When F₇LaNi (space group No. 4) (element: F, temperature: 800, vacancies: 0) is calculated with PET-MAD corrected by r²SCAN+U, by classical dynamics (remark: an upper limit), the base-10 logarithm of the fluorine tracer diffusion coefficient (or its upper limit) in the pristine crystal at 800 K from molecular dynamics using a DFT-corrected interatomic potential is -7.59 cm²/s and the base-10 logarithm of the partial ionic conductivity of fluorine at 800 K with no defects introduced (value or upper bound) is -2.49 log₁₀ of S/cm.
When KTlF4 (space group P4/mmm) (element: F, temperature: 800, vacancies: 0) is calculated with PET-MAD corrected by r²SCAN, by classical dynamics, the base-10 logarithm of the fluorine tracer diffusion coefficient (or its upper limit) in the pristine crystal at 800 K from molecular dynamics using a DFT-corrected interatomic potential is -5.11 cm²/s, the base-10 logarithm of the partial ionic conductivity of fluorine at 800 K with no defects introduced (value or upper bound) is -0.10 log₁₀ of S/cm and the activation energy for F diffusion in the perfect crystal from MD with a DFT-corrected potential is 0.20 eV.
We ran PET-MAD corrected by r²SCAN, by classical dynamics on Pb2CdF6 (space group Immm) (element: F, temperature: 800, vacancies: 0) and found that its base-10 logarithm of the fluorine tracer diffusion coefficient (or its upper limit) in the pristine crystal at 800 K from molecular dynamics using a DFT-corrected interatomic potential is -4.89 cm²/s, its base-10 logarithm of the partial ionic conductivity of fluorine at 800 K with no defects introduced (value or upper bound) is 0.36 log₁₀ of S/cm and its activation energy for F diffusion in the perfect crystal from MD with a DFT-corrected potential is 0.29 eV.
When TlCdZrF7 (space group Cmcm) is calculated with PET-MAD corrected by r²SCAN, by classical dynamics (remark: an upper limit), the base-10 logarithm of the fluorine tracer diffusion coefficient (or its upper limit) in the pristine crystal at 800 K from molecular dynamics using a DFT-corrected interatomic potential is -6.22 cm²/s and the base-10 logarithm of the partial ionic conductivity of fluorine at 800 K with no defects introduced (value or upper bound) is -1.54 log₁₀ of S/cm.
We ran PET-MAD corrected by r²SCAN+rVV10, by classical dynamics on CaF₆Sn₂ (space group No. 2) (remark: an upper limit) and found that its base-10 logarithm of the fluorine tracer diffusion coefficient (or its upper limit) in the pristine crystal at 800 K from molecular dynamics using a DFT-corrected interatomic potential is -8.12 cm²/s and its base-10 logarithm of the partial ionic conductivity of fluorine at 800 K with no defects introduced (value or upper bound) is -3.02 log₁₀ of S/cm.
We ran PET-MAD corrected by r²SCAN, by classical dynamics on F₆HfNa₂ (space group No. 2) (element: F, temperature: 800, vacancies: 0) (remark: an upper limit, from simulated cells that differ widely) and found that its base-10 logarithm of the fluorine tracer diffusion coefficient (or its upper limit) in the pristine crystal at 800 K from molecular dynamics using a DFT-corrected interatomic potential is -6.01 cm²/s and its base-10 logarithm of the partial ionic conductivity of fluorine at 800 K with no defects introduced (value or upper bound) is -0.97 log₁₀ of S/cm.
When BiF₇Pb₂ (space group No. 79) (element: F, temperature: 800, vacancies: 0) is calculated with PET-MAD corrected by r²SCAN, by classical dynamics (remark: from simulated cells that differ widely), the base-10 logarithm of the fluorine tracer diffusion coefficient (or its upper limit) in the pristine crystal at 800 K from molecular dynamics using a DFT-corrected interatomic potential is -6.47 cm²/s and the base-10 logarithm of the partial ionic conductivity of fluorine at 800 K with no defects introduced (value or upper bound) is -1.19 log₁₀ of S/cm.
When CsF₇SnZr (space group No. 2) (element: F, temperature: 800, vacancies: 0) is calculated with PET-MAD corrected by r²SCAN, by classical dynamics, the base-10 logarithm of the fluorine tracer diffusion coefficient (or its upper limit) in the pristine crystal at 800 K from molecular dynamics using a DFT-corrected interatomic potential is -5.20 cm²/s and the base-10 logarithm of the partial ionic conductivity of fluorine at 800 K with no defects introduced (value or upper bound) is -0.24 log₁₀ of S/cm.